Task: estimate the r²SCAN with semicore states result for an O atom (bonded to 3 In and 1 Ga at 1.96 to 2.27 Å) in amorphous phase of In-Ga-Zn-O with 4:1:1 cation stoichiometry (defect-free quenched configuration #5) (remark: such values missed their lab check; a learned potential made the glass).
Answer: C_Q (e²qQ/h) of ¹⁷O -2.10 MHz

Task: estimate the HSE06 on r²SCAN geometries result for an O atom (bonded to 1 Ga and 2 Zn; to 2 Ga and 2 Zn without the defect; 2.45 Å from the defect) at an O vacancy (charge 0; the missing O was bonded to 2 Ga and 2 Zn; nearest metals Zn at 1.6 Å, Zn at 1.6 Å, Ga at 1.9 Å, Ga at 2.5 Å and Ga at 3.5 Å) in amorphous Ga-Zn oxide (Ga:Zn = 2:1) (remark: such values missed their lab check; a learned potential made the glass).
Answer: C_Q (e²qQ/h) of ¹⁷O 3.20 MHz